Simulation summary

DFT-r2SCAN predicts that an O atom (bonded to 4 In; 2.91 Å from the defect) at interstitial H (charge +1; as a hydroxyl; nearest metals In at 2.4 Å, In at 2.4 Å, In at 2.8 Å, In at 2.9 Å and In at 2.9 Å) in amorphous ternary oxide containing indium and gallium in a mole ratio of 3 to 1 (remark: such values missed their lab check; a learned potential made the glass) has a quadrupole coupling C_Q of ¹⁷O of -2.45 MHz and a field-gradient asymmetry η of 0.63.
DFT-r2SCAN predicts that an O atom (bonded to 3 Ga; 2.52 Å from the defect) at an O vacancy (charge +2; the missing O was bonded to 3 Ga; nearest metals Ga at 2.0 Å, Ga at 2.0 Å, Ga at 2.3 Å, Ga at 2.8 Å and Ga at 3.0 Å) in amorphous ternary oxide containing indium and gallium in a mole ratio of 1 to 5 (remark: such values missed their lab check; a learned potential made the glass) has a quadrupole coupling C_Q of ¹⁷O of 5.81 MHz and a field-gradient asymmetry η of 0.68.
HSE06 on r²SCAN geometries predicts that an O atom (bonded to 1 Ga and 3 Zn; 3.83 Å from the defect) at an O vacancy (charge +2; the missing O was bonded to 1 Ga and 2 Zn; nearest metals Zn at 2.3 Å, Zn at 2.4 Å, Zn at 2.9 Å, Ga at 3.0 Å and Ga at 3.1 Å) in amorphous multicomponent oxide with In, Ga and Zn cations in a mole ratio of 1:3:6 (remark: such values missed their lab check; a learned potential made the glass; includes a lasting rearrangement of the glass) has a quadrupole coupling C_Q of ¹⁷O of -4.71 MHz.
LAK on r²SCAN geometries gives an O atom (bonded to 4 In; 3.20 Å from the defect) at an O vacancy holding two H (charge +2; as one H on metal and a hydroxyl; the missing O was bonded to 2 In and 1 Zn; nearest metals Zn at 1.9 Å, In at 2.3 Å, In at 2.5 Å, Zn at 2.7 Å and In at 3.4 Å) in amorphous ternary oxide containing indium and zinc in a mole ratio of 5 to 1 (remark: such values missed their lab check; a learned potential made the glass) a quadrupole coupling C_Q of ¹⁷O of 2.30 MHz.
DFT-r2SCAN gives an O atom (bonded to 2 In and 2 Zn; 2.42 Å from the defect) at an O vacancy with one H 2.7 Å away (charge -1; as H on metal; the missing O was bonded to 1 In, 1 Ga and 1 Zn; the metals nearest to the vacant site are In at 1.3 Å, Ga at 1.6 Å, Zn at 2.7 Å, In at 3.1 Å and Ga at 3.4 Å) in amorphous InGaZnO4 (cooled at 270 K/ps) (remark: such values missed their lab check; a learned potential made the glass; metals trap two of the electrons, and in HSE06 such forms are almost never as stable as charge +1) a quadrupole coupling C_Q of ¹⁷O of 1.89 MHz and a field-gradient asymmetry η of 0.51.
LAK on r²SCAN geometries predicts that an O atom (bonded to 4 Zn; 3.80 Å from the defect) at interstitial H (charge -1; as a hydroxyl; nearest metals Zn at 2.5 Å, Zn at 2.5 Å, Zn at 2.5 Å, Zn at 2.8 Å and Ga at 3.2 Å) in amorphous multicomponent oxide with In, Ga and Zn cations in a mole ratio of 1:1:4 (remark: such values missed their lab check; a learned potential made the glass; it may ionize in a larger cell; metals trap two of the electrons, and in HSE06 such forms are almost never as stable as charge +1) has a quadrupole coupling C_Q of ¹⁷O of 1.86 MHz.
DFT-r2SCAN predicts that an O atom (bonded to 3 Ga; 2.78 Å from the defect) at interstitial H (charge -1; as H on metal; nearest metals Ga at 1.6 Å, Ga at 1.8 Å, Ga at 2.8 Å, Ga at 2.9 Å and Ga at 3.0 Å) in amorphous-phase Ga2O3 (remark: such values missed their lab check; a learned potential made the glass; usually not the lowest form at this charge) has a quadrupole coupling C_Q of ¹⁷O of 5.71 MHz and a field-gradient asymmetry η of 0.23.
DFT-r2SCAN predicts that an O atom (bonded to 1 In and 2 Zn; to 2 In and 2 Zn without the defect; 1.58 Å from the defect) at interstitial H (charge +1; as a hydroxyl; nearest metals Zn at 2.3 Å, Zn at 2.4 Å, In at 2.5 Å, In at 2.7 Å and Zn at 2.9 Å) in amorphous ternary oxide containing indium and zinc in a mole ratio of 1 to 5 (remark: such values missed their lab check; a learned potential made the glass) has a quadrupole coupling C_Q of ¹⁷O of -3.20 MHz and a field-gradient asymmetry η of 0.53.
HSE06 on r²SCAN geometries gives an O atom (bonded to 3 In and 1 Ga; 3.07 Å from the defect) at interstitial H (charge -1; as H on metal; nearest metals Ga at 1.8 Å, In at 1.9 Å, Ga at 2.5 Å, Ga at 2.9 Å and Ga at 3.1 Å) in amorphous ternary oxide containing indium and gallium in a mole ratio of 2 to 1 (remark: such values missed their lab check; a learned potential made the glass; usually not the lowest form at this charge) a quadrupole coupling C_Q of ¹⁷O of 4.52 MHz.
HSE06 on r²SCAN geometries gives an O atom (bonded to 3 Ga; 3.00 Å from the defect) at interstitial H (charge -1; as a hydroxyl; nearest metals Ga at 2.5 Å, Zn at 2.6 Å, Ga at 2.7 Å, Zn at 2.8 Å and Ga at 3.0 Å) in amorphous ternary oxide containing gallium and zinc in a mole ratio of 5 to 1 (remark: such values missed their lab check; a learned potential made the glass; metals trap two of the electrons) a quadrupole coupling C_Q of ¹⁷O of 5.56 MHz.
LAK on r²SCAN geometries gives an O atom (bonded to 2 In and 1 Ga; 3.75 Å from the defect) at interstitial H (charge -1; as a hydroxyl; nearest metals Ga at 2.5 Å, In at 2.6 Å, In at 2.7 Å, Zn at 2.8 Å and In at 2.8 Å) in amorphous multicomponent oxide with In, Ga and Zn cations in a mole ratio of 3:1:1 (remark: such values missed their lab check; a learned potential made the glass; it may ionize in a larger cell; metals trap two of the electrons, and in HSE06 such forms are almost never as stable as charge +1) a quadrupole coupling C_Q of ¹⁷O of 5.73 MHz.
LAK on r²SCAN geometries predicts that an O atom (bonded to 2 In and 1 Zn; 2.76 Å from the defect) at interstitial H (charge +1; as a hydroxyl; nearest metals Zn at 2.4 Å, Zn at 2.5 Å, Zn at 2.6 Å, In at 2.7 Å and Zn at 3.0 Å) in amorphous ternary oxide containing indium and zinc in a mole ratio of 1 to 2 (remark: such values missed their lab check; a learned potential made the glass) has a quadrupole coupling C_Q of ¹⁷O of 3.90 MHz.
LAK on r²SCAN geometries predicts that an O atom (bonded to 1 In, 1 Ga and 1 Zn; 2.84 Å from the defect) at an O vacancy with one H 3.4 Å away (charge -1; as H on metal; the missing O was bonded to 2 In, 1 Ga and 1 Zn; the metals nearest to the vacant site are In at 1.5 Å, In at 1.8 Å, In at 2.6 Å, In at 2.8 Å and Ga at 3.4 Å) in amorphous In-Ga-Zn oxide (In:Ga:Zn = 2:3:1) (remark: such values missed their lab check; a learned potential made the glass; metals trap two of the electrons, and in HSE06 such forms are almost never as stable as charge +1) has a quadrupole coupling C_Q of ¹⁷O of 4.84 MHz.
HSE06 on r²SCAN geometries gives an O atom (bonded to 2 In and 1 Ga; 2.02 Å from the defect) at two interstitial H from a split H2 (charge 0; as one H on metal and a hydroxyl; the metals nearest to either H are In at 1.7 Å, Zn at 2.5 Å, Ga at 2.6 Å, In at 2.6 Å and Ga at 3.0 Å) in amorphous In-Ga-Zn oxide (In:Ga:Zn = 2:1:1) (remark: such values missed their lab check; a learned potential made the glass; the structure isn't a minimum in HSE06) a quadrupole coupling C_Q of ¹⁷O of 2.77 MHz.
LAK on r²SCAN geometries gives an O atom (bonded to 2 In and 1 Ga; 2.51 Å from the defect) at interstitial H (charge -1; as H on metal; nearest metals In at 1.8 Å, In at 2.6 Å, In at 2.9 Å, In at 3.0 Å and In at 3.1 Å) in amorphous multicomponent oxide with In, Ga and Zn cations in a mole ratio of 10:1:1 (remark: such values missed their lab check; a learned potential made the glass; the structure isn't a minimum in HSE06; usually not the lowest form at this charge) a quadrupole coupling C_Q of ¹⁷O of 5.16 MHz.
HSE06 on r²SCAN geometries predicts that an O atom (of a hydroxyl; neighbours Ga at 1.87 Å (which has 4 O), Ga at 2.03 Å (5 O); H at 0.971 Å; 0.97 Å from the defect) at interstitial H (charge -1; as a hydroxyl; nearest metals Ga at 2.4 Å, Ga at 2.6 Å, Ga at 2.8 Å, Ga at 2.9 Å and Ga at 3.1 Å) in amorphous ternary oxide containing gallium and zinc in a mole ratio of 2 to 1 (remark: such values missed their lab check; a learned potential made the glass; metals trap two of the electrons) has a quadrupole coupling C_Q of ¹⁷O of -6.51 MHz and a field-gradient asymmetry η of 0.87.